We ran r2SCAN meta-GGA on a neutral Si monovacancy (next to 8 Co and 2 Ni) in orthorhombic Co3 Ni1 Si2 in Pmn21 (24-atom cell, from the pure elements) and found that its E_f is 2.94 eV. When Ge substituting for Al (next to 1 N) in In6Al2N5P3 in P1 (1 in 4) is calculated with r2SCAN meta-GGA, the DOS near E_F (about ±0.4 eV) is 0.088 states/eV per atom. When a Pb atom occupying a Mg lattice site in orthorhombic Au2 Mg1 Sc3 in Pmc21 (1 in 4) is calculated with LAK (remark: doubtful: it includes the strain energy of another functional's geometry), the ΔE_sub is 0.39 eV. When a neutral Ru monovacancy in cubic La1 Ru4 Y1 in F-43m (24-atom cell) is calculated with DFT-LDA, the DOS near E_F (about ±0.4 eV) is 1.294 states/eV per atom. We ran r2SCAN+SOC on tetragonal triuranium silicide and found that its DOS near E_F (about ±0.2 eV) is 1.956 states/eV per atom. When a neutral Cd monovacancy (site 2 of 2) in rhombohedral Bi1 Cd2 O6 Y1 in R3 (30-atom cell) is calculated with HSE06 hybrid DFT, the theoretical largest E_g near the Fermi energy is 1.835 eV, the theoretical highest occupied to lowest unoccupied eigenvalue gap is 1.206 eV, the total spin magnetic moment of the cell is 2 μ_B and the maximum site-projected spin moment is 0.611 μ_B. We ran r2SCAN+SOC on an Al atom occupying a Sn lattice site in tetragonal Bi1 Pd9 Sn2 in P4/mmm (1 in 4) (remark: doubtful: it includes the strain energy of another functional's geometry) and found that its ΔE_sub is -0.61 eV. We ran HSE06 hybrid DFT on inverse Heusler Fe2NiGa and found that its DOS near E_F (about ±0.2 eV) is 0.480 states/eV per atom, its spin polarization near E_F is -47.05 % and its maximum site-projected spin moment is 3.120 μ_B. When a Cu atom occupying a Ru lattice site in tetragonal B2 Ni1 Ru2 in P4/mbm (1 in 16) is calculated with DFT (PBEsol), the DOS near E_F (about ±0.4 eV) is 0.627 states/eV per atom. We ran DFT-LDA on monoclinic B6 Mn1 V1 in Cm and found that its net magnetization is 0.09 μB per atom. When a neutral O monovacancy (next to 1 Ag, 1 Ni and 2 Pt) in orthorhombic Ag1 Ni1 O4 Pt1 in Imma (28-atom cell) is calculated with HSE06 hybrid DFT, the DOS near E_F (about ±0.4 eV) is 0.079 states/eV per atom, the spin polarization near E_F is 35.88 %, the total spin magnetic moment of the cell is 4 μ_B and the maximum site-projected spin moment is 1.215 μ_B. When the rhombohedral Mo6 Nb1 (0001) surface in R-3m (19.1 Å film) is calculated with r2SCAN meta-GGA, the mean nearest-neighbour distance is 2.669 Å, the film thickness (nucleus to nucleus) is 17.83 Å and the shortest interatomic distance d_min is 2.506 Å. When SrTa2O6 in P-31m is calculated with DFT (PBEsol), the enthalpy of formation is -3.07 eV atom⁻¹. We ran r2SCAN meta-GGA on Co3NiCu4 in Fmm2 and found that its DOS near E_F (about ±0.4 eV) is 0.774 states/eV per atom, its spin polarization near E_F is -61.57 %, its maximum site-projected spin moment is 1.991 μ_B and its energy relative to the composition-weighted average of NiCu and CoCu in their Pmma forms is 15.65 meV atom⁻¹. We ran optB88-vdW on orthorhombic Ba1 Ir2 Sr1 in Pmc21 and found that its DOS near E_F (about ±0.4 eV) is 0.547 states/eV per atom. We ran r2SCAN meta-GGA on the trigonal Ba1 La1 P2 Pd2 (11-20) surface in P-3m1 (10.5 Å film) and found that its mean nearest-neighbour distance is 2.646 Å, its film thickness (nucleus to nucleus) is 8.838 Å and its shortest interatomic distance d_min is 2.372 Å.